Simulation summary

crystal & case & theory & remark & result \\
\hline
t-phase ZrO$_2$ (P42/nmc) with 6.25% Gd (cation-site basis) and 1.56% compensating O vacancies (O-site basis) & in-plane lattice fixed to the polar phase's (001) plane at +3% biaxial strain, most stable orientation of this phase, one Zr$_{30}$Gd$_2$O$_{63}$ special quasirandom structure & r2SCAN+rVV10 & the tetragonal cell is distorted, and is tetragonal only on average & Born effective charge Z* of Gd (average) 4.02 e; Born effective charge Z* of Zr (average) 5.29 e; Born effective charge Z* of O (average) -2.64 e \\
t-phase HfO$_2$ (P42/nmc) with 6.25% Gd (cation-site basis) and 1.56% compensating O vacancies (O-site basis) & in-plane lattice fixed to the polar phase's (001) plane at -1% biaxial strain, most stable orientation of this phase, one Hf$_{30}$Gd$_2$O$_{63}$ special quasirandom structure & r2SCAN+rVV10 & the tetragonal cell is distorted, and is tetragonal only on average; the atoms moved further after the cell was relaxed, which leaves some stress & Born effective charge Z* of Gd (average) 4.05 e; Born effective charge Z* of Hf (average) 5.23 e; Born effective charge Z* of O (average) -2.62 e \\
tetragonal (P42/nmc) Hf0.5Zr0.5O2 with Gd on 6.25% of the cation sites and compensating vacancies on 1.56% of the O sites & clamped to the polar phase's (111) plane at +2% biaxial strain, in its own lowest orientation, one quasi-random Hf15Zr15Gd2O63 cell & r2SCAN+rVV10 & the tetragonal cell is distorted, and is tetragonal only on average & Born effective charge Z* of Gd (average) 4.03 e; Born effective charge Z* of Hf (average) 5.16 e; Born effective charge Z* of Zr (average) 5.34 e; Born effective charge Z* of O (average) -2.63 e \\